Calculated properties

bare W(110), surface W atom (bonded to H and 10 W, and to 2 B of the adsorbate; 0.1 Å above the adsorbate-free surface's top heavy atom) beside reacted B2H6 (split into BH3 (on W), BH2 (on W) and H (on W)), coverage 0.88 per nm² by r2SCAN on r2SCAN+rVV10 geometries (remark: other products may be lower) -> net Bader charge of the tungsten atom in the ground state 0.34 e, Q_Bader of W (final state, incl. core-hole charge) -0.28 e